Computed values

| Formula | Space group | System | Functional | Remark | N(E) within ~0.4 eV of EF [states/eV per atom] |
|---|---|---|---|---|---|
| CaC₆ | P6₃/mmc, No. 194 | Zr_Ca, 1 in every 8 substituted | HISS+SOC | - | 0.146 |
| Hf5S2Se6Te2 | P3m1 | - | HSE12 | doubtful: the average over energy may be far from the value at the Fermi level itself, and can even change the other way | 0.100 |
| Au₃BaSi | C2/m, No. 12 | La_Ba, 1 in every 6 substituted | HSE06 | - | 0.389 |
| BiZrHf | I4mm, No. 107 | Zr_Bi (q = 0), 27 atoms per supercell | optB88-vdW | - | 0.869 |